Zn2SnSiAs2P2 [P1] by HSE06 => density 4.583 g/cm³, mean distance to the nearest neighbour 2.354 Å, lattice constant a 5.643 Å, lattice constant b 5.645 Å, lattice constant c 6.831 Å, mean distance from As to its 4 nearest neighbours 2.480 Å
IrLiCs₂Cl₆ [Fm3̄m] by PBEsol => density 4.527 g/cm³, mean distance to the nearest neighbour 2.617 Å, lattice constant a 9.981 Å, mean distance from the Cs site to its 12 nearest neighbours 3.532 Å